First-principles data

TPSSh gives BiCs2LaS4 (space group P2/m, monoclinic) (using the Cs2LaBiSe4 cell parameters) a calculated minimum direct band gap of 2.675 eV.
PET-OMat-S (machine-learned potential) predicts that AlLuO8Ta2 (space group Imm2, orthorhombic) has a compression modulus of 197 GPa.
B3LYP gives Ga4AsPSb2 (space group I-4) (remark: without LO-TO splitting) a highest phonon wavenumber at q = 0 (without LO–TO splitting) of 322 1/cm.
MACE-MPA-0 (machine-learned potential) gives AlMn2Pd9 (space group P-3m1, trigonal) a ΔHf of -0.4 eV/atom.
DFT-r2SCAN predicts that CoNiPt2 (space group C2/m, monoclinic) has an average nearest-neighbor distance at the 12-coordinate Pt site of 2.671 Å.
PBEsol+SOC predicts that Pt3Rh (space group P4/mmm, tetragonal) has a near-Fermi-level density of states (DOS, window half-width ≈ 0.2 eV) of 1.766 states/eV per atom.
MACE-MPA-0 (machine-learned potential) gives ZnScZr2 (space group P4mm) (remark: without LO-TO splitting) a highest phonon wavenumber at q = 0 (without LO–TO splitting) of 167 1/cm.
DFT (LDA) gives A15 Nb3Pt (space group Pm-3n, cubic) a near-Fermi-level density of states (DOS, window half-width ≈ 0.2 eV) of 1.232 states/eV per atom.